Calculated properties

Compound; Case; Functional; Remark; Result
added chlorine atom in amorphous TaN; mean over cells, without zero-point energy; PBEsol on rescaled r2SCAN geometries; "not checked against measurements; an unconverged hop may be higher; the glass itself settled at a saddle, which makes this unsure; leaves out a cell with no converged saddle; for H in metallic glasses such barriers are mostly above the measured ones; a learned potential made the glass"; activation energy of permeation (per atom, from Cl2 gas) 3.72 eV
an extra C atom in amorphous WSi2; in one cell, at the highest saddle of the easiest endless path, with nearby atoms Si 1.84, Si 1.85, Si 1.89, Si 2.33, W 2.58 Å away, without zero-point energy; r2SCAN; "not checked against measurements; for H in metallic glasses such barriers are mostly above the measured ones; a learned potential made the glass"; "activation energy of permeation (per atom, from diamond) 2.36 eV; activation energy of diffusion 1.92 eV"
added nitrogen atom in amorphous TaN; in one cell, at the highest saddle of the easiest endless path, with nearby atoms Ta 1.96, Ta 2.29, Ta 2.36 Å away, without zero-point energy; RPBE on rescaled r2SCAN geometries; "not checked against measurements; exchange with the host's own atoms wasn't searched, and may be easier; for H in metallic glasses such barriers are mostly above the measured ones; a learned potential made the glass"; activation energy of permeation (per atom, from N2 gas) 1.32 eV
added chlorine atom in amorphous MoN; in one cell, at the highest saddle of the easiest endless path, with nearby atoms Mo 2.24, Mo 2.32, Mo 2.41, Mo 2.43, N 2.44, N 2.47, N 2.56 Å away, without zero-point energy; r2SCAN; "not checked against measurements; for H in metallic glasses such barriers are mostly above the measured ones; a learned potential made the glass"; activation energy of permeation (per atom, from Cl2 gas) 3.25 eV
added fluorine atom in amorphous MoN; in one cell, at the highest saddle of the easiest endless path, with nearby atoms Mo 2.11, Mo 2.17, Mo 2.23, N 2.25 Å away, without zero-point energy; PBEsol on rescaled r2SCAN geometries; "not checked against measurements; for H in metallic glasses such barriers are mostly above the measured ones; a learned potential made the glass"; "activation energy of permeation (per atom, from F2 gas) -0.54 eV; activation energy of diffusion 2.72 eV"
added carbon atom in amorphous TaN; mean over cells, without zero-point energy; PBEsol on rescaled r2SCAN geometries; "not checked against measurements; leaves out a cell with no converged saddle; for H in metallic glasses such barriers are mostly above the measured ones; a learned potential made the glass"; activation energy of permeation (per atom, from diamond) 3.32 eV
an extra F atom in amorphous Ru50Ta50; in one cell, at the highest saddle of the easiest endless path, with nearby atoms Ta 2.09, Ta 2.18, Ta 2.18, Ru 2.20 Å away, without zero-point energy; PBEsol on rescaled r2SCAN geometries; "not checked against measurements; for H in metallic glasses such barriers are mostly above the measured ones; a learned potential made the glass"; "activation energy of permeation (per atom, from F2 gas) -0.03 eV; activation energy of diffusion 1.69 eV"
added fluorine atom in amorphous Ta36Si14N50; mean over cells, without zero-point energy; PBEsol on rescaled r2SCAN geometries; "not checked against measurements; a cell of the glass isn't fully settled; for H in metallic glasses such barriers are mostly above the measured ones; a learned potential made the glass"; "activation energy of permeation (per atom, from F2 gas) -1.37 eV; activation energy of diffusion 2.38 eV"
added oxygen atom in amorphous WN; in one cell, at the highest saddle of the easiest endless path, with nearby atoms W 2.02, W 2.10, W 2.16, W 2.28 Å away, without zero-point energy; PBEsol on rescaled r2SCAN geometries; "not checked against measurements; one hop may have a higher saddle; an unconverged hop may be higher; for H in metallic glasses such barriers are mostly above the measured ones; a learned potential made the glass"; "activation energy of permeation (per atom, from triplet O2 gas) -0.21 eV; activation energy of diffusion 1.83 eV"
added oxygen atom in amorphous Ti35Si22N43; in one cell, at the highest saddle of the easiest endless path, with nearby atoms Si 1.84, Si 1.85, Ti 2.09 Å away, without zero-point energy; RPBE on rescaled r2SCAN geometries; "not checked against measurements; for H in metallic glasses such barriers are mostly above the measured ones; a learned potential made the glass"; "activation energy of permeation (per atom, from triplet O2 gas) -1.24 eV; activation energy of diffusion 2.32 eV"
added hydrogen atom in amorphous Ta50N32O18; in one cell, at the highest saddle of the easiest endless path, with nearby atoms Ta 1.75, Ta 1.77, N 1.89 Å away, without zero-point energy; PBEsol on rescaled r2SCAN geometries; "not checked against measurements; for H in metallic glasses such barriers are mostly above the measured ones; a learned potential made the glass"; "activation energy of permeation (per atom, from H2 gas) 0.39 eV; activation energy of diffusion 1.07 eV"
added nitrogen atom in amorphous WN; in one cell, at the highest saddle of the easiest endless path, with nearby atoms N 1.75, W 1.86, W 1.93 Å away, without zero-point energy; PBEsol on rescaled r2SCAN geometries; "not checked against measurements; exchange with the host's own atoms wasn't searched, and may be easier; for H in metallic glasses such barriers are mostly above the measured ones; a learned potential made the glass"; "activation energy of permeation (per atom, from N2 gas) 1.74 eV; activation energy of diffusion 2.36 eV"
added fluorine atom in amorphous Ti35Si22N43; in one cell, at the highest saddle of the easiest endless path, with nearby atoms Si 1.76, Ti 1.98, N 2.30 Å away, without zero-point energy; RPBE on rescaled r2SCAN geometries; "not checked against measurements; for H in metallic glasses such barriers are mostly above the measured ones; a learned potential made the glass"; activation energy of permeation (per atom, from F2 gas) -1.52 eV
added hydrogen atom in amorphous MoN; mean over cells, without zero-point energy; PBEsol on rescaled r2SCAN geometries; "not checked against measurements; an unconverged hop may be higher; for H in metallic glasses such barriers are mostly above the measured ones; a learned potential made the glass"; "activation energy of permeation (per atom, from H2 gas) 0.84 eV; activation energy of diffusion 1.32 eV"
added carbon atom in amorphous Ta2N; mean over cells, without zero-point energy; r2SCAN; "not checked against measurements; an unconverged hop may be higher; for H in metallic glasses such barriers are mostly above the measured ones; a learned potential made the glass"; "activation energy of permeation (per atom, from diamond) 1.32 eV; activation energy of diffusion 2.61 eV"
an extra Cl atom in amorphous Ru50Ta50; mean over cells, without zero-point energy; r2SCAN; "not checked against measurements; an unconverged hop may be higher; for H in metallic glasses such barriers are mostly above the measured ones; a learned potential made the glass"; activation energy of permeation (per atom, from Cl2 gas) 2.94 eV